Computed values

compound; system; theory; remark; Ni 2p3/2 chemical shift referenced to the substrate's own Ni 2p3/2 line [eV]
adsorbate-free Ni (111) facet; "surface Ni atom (bonded to 9 Ni, and to C of the adsorbate; 0.1 Å above the adsorbate-free surface's top heavy atom; one of 4 alike) beside the adsorbed product of the step CoCp(CO)2 → Co(C5H5)(CO)* + CO*, adsorbed at a surface density of 1.20 × 10¹⁴ per cm²"; PBEsol ΔSCF on r²SCAN+rVV10 geometries; "its lab check passed, but had no case like this; the product may have lower forms; about the mean of a spin-split line"; 0.04